First-principles data

Calculations on a (110)-oriented surface of MgNbCo2 (P4/mmm, No. 123) (6.4 Å film) with hybrid DFT (HSE06) yield a net spin moment of 0.50 Bohr magnetons per atom.
Calculations on B5N4As (Imm2) with DFT (PBEsol) yield a mean density of states in a window of roughly ±0.4 eV centred on EF of 0.035 states/eV per atom.
Calculations on Ga3InSe2S2 (Cm) with HSE06+D3(BJ) yield a computed band-gap energy of 1.80 eV.
With rMS-RPBEl, we obtain for the (100) surface of BaZn2AlSn (I4mm) (9.2 Å film) a mean density of states in a window of roughly ±0.2 eV centred on EF of 0.434 states/eV per atom.
With DFT (r2SCAN), we obtain for Sc substituting for Ge (site 1 of 2) in GeSe2 (Fdd2) (1 in 12) an energy of substitution of -2.78 eV.
Calculations on a (110)-oriented surface of Ta2AuAl (P4mm, No. 99) (4.0 Å film) with WC yield a mean density of states in a window of roughly ±0.2 eV centred on EF of 0.923 states/eV per atom.
Calculations on Sc3RhNi2SiGe2 (Amm2, No. 38) with DFT (r2SCAN) yield an atomic volume of 15.5 Å3/atom.
Calculations on Z phase (NbCrN) with r²SCAN-L yield a mean density of states in a window of roughly ±0.4 eV centred on EF of 0.399 states/eV per atom.
With DFT (r2SCAN), we obtain for a Zr dopant on a Sc site (6-fold site) in Sc7Cl12 (R-3, No. 148) (1 in 14) a mean density of states in a window of roughly ±0.4 eV centred on EF of 0.669 states/eV per atom.
Calculations on a (101)-oriented surface of Nb2Rh (I4/mcm, No. 140) (6.0 Å film) with vdW-DF-C09 (remark: doubtful: it includes the strain energy of another functional's geometry) yield a surface energy per unit area of 2.84 J/m2.
With v2-sregTM, we obtain for Ti4WAl2C3 (R3m) a mean density of states in a window of roughly ±0.4 eV centred on EF of 0.346 states/eV per atom.
With PET-OMat-S (machine-learned potential), we obtain for Fe2Co5Ni4Pd (C2/m, No. 12) a shear modulus (VRH average) of 81.95 GPa, a VRH Young's modulus of 213.1 GPa, an ω_max(Γ) of the simulation cell of 261.2 cm-1, an enthalpy of mixing ΔH_mix from the C2/m end members Fe2Co5Ni5 and Fe2Co5Pd5 of 6.800 meV atom⁻¹, a VRH Poisson's ratio of 0.300 and an isotropic aggregate VP of 5.623 km/s.
With DFT (r2SCAN), we obtain for a Sc dopant on a Ti site (11-fold site) in Ti2Si3 (Fmmm, No. 69) (1 in 12) an energy of substitution of -0.25 eV.
Calculations on KNaTaNbS6 (P1, No. 1) with Hartree-Fock (remark: doubtful: it includes the strain energy of another functional's geometry) yield an enthalpy of mixing ΔH_mix from the Cm end members KNaNb2S6 and KNaTa2S6 of -3.012 meV atom⁻¹.
With DFT (r2SCAN), we obtain for YScCu (P4/nmm, No. 129) a formation energy per atom of -0.18 eV atom⁻¹.
With rVV10, we obtain for a 2D sheet of AuF2 (Cmce, No. 64) (2 layers) an E_vac − EF of 6.56 eV.